DFT results

Crystal, Case, Method, Remark, Result
In-substituted Ti5Si3(0001) (one Si replaced in the terminating Si/Ti plane), In relaxes off the site, rev-vdW-DF2, this method missed its lab check on pure metals, ΔE for host + InH3(g) → host with In in place of one Si + 3/2 H2(g) + Si(s) -1.02 eV
amorphous In-Ga-Zn oxide (In:Ga:Zn = 2:3:1), "O atom (neighbours Ga at 1.80 Å (which has 4 O), Ga at 1.95 Å (5 O), In at 2.14 Å (5 O); 2.65 Å from the defect) at interstitial H (charge -1; as H on metal; nearest metals In at 1.9 Å, In at 1.9 Å, In at 2.8 Å, Ga at 3.0 Å and Ga at 3.1 Å)", LAK ΔSCF on r2SCAN geometries, "not checked against measurements; a learned potential made the glass; usually not the lowest form at this charge; includes a lasting rearrangement of the glass; without the cell's charged background, about 0.2 eV higher per unit of positive charge", oxygen 1s core-level binding energy minus its mean value in the film without defects -1.00 eV
fourth transition state in the aqueous cleavage of the Si-O bond of SiF3-OSiH3 (a cluster model of SiO2) by NH2OH (by its O), "3 further explicit waters, etchant at 1 mol/L, associative path; at this point: 2 H transfers", B3LYP-D4/C-PCM, -, Si–O distance to the leaving group 1.775 Å; magnitude of the unstable-mode frequency 511 cm^-1
"AlN(10-10), with one NH2 on each top Al and one H on each top N", "band of the symmetric N-H stretch of NH2 bonded to Al and Hf (one mode per cell) at the reacting site before the step N-H* + N-Hf(NH2)3* → (N)2Hf(NH2)2* + NH3 (earlier: HfCl4 binds at N-H and loses Cl as HCl, then NH3 replaces the grafted group's Cl with NH2, releasing HCl (three times)), 0.9 nm² cell", rev-vdW-DF2, -, average length of the stretching bonds 1.029 Å